First-principles data

At the ωB97X-D3(BJ) level, gaseous SFBr⁺ (doublet, cation of: bromofluorosulfur) shows a ZPE correction of 0.109 eV.
According to optB88-vdW//rev-vdW-DF2, CH3C(O)O(a) → CH2C(O)O(a) + H(a) on the Rh(211) facet (remark: not checked against measurements) has a reaction energy for separately adsorbed reactants and products of 0.35 eV.
At the ωB97M-V//r2SCAN+rVV10 level, the reaction O-[C5H13O2Si]* + Hf(NEtMe)4 → O-Hf(NEtMe)3* + [C5H13O2Si]NEtMe (Hf(NEtMe)4 = tetrakis(ethylmethylamido)hafnium) at a full inhibitor layer of trimethoxy(propyl)silane (bound by Si(nPr)(OMe)3 + H* → SiC5H13O2* + CH4O; 2.8 per nm²), less one molecule per cell, on amorphous SiO2 with 4.1 OH per nm² (1.45 nm² cell) (remark: not checked against measurements; crowded by its periodic images; one patch of a glass that a learned potential made; the slab has a lower form) shows an activation barrier from the adsorbed state of 2.09 eV.
According to RPBE, the Nb vacancy on Al-terminated D022 Al3Nb(110) (ideal cut, lowest-energy termination) (remark: the same calculation in r2SCAN missed its lab check on pure metals' adatoms; a lower path may exist) has a migration barrier along [-110] of 4.15 eV, a Q_∥ (E_f + E_m) for diffusion parallel to [-110], stoichiometric crystal at 300 °C of 6.29 eV, a barrier height for migration crosswise to [-110] of 4.15 eV and a diffusion activation energy Q = E_f + E_m across [-110], stoichiometric crystal at 300 °C of 6.29 eV.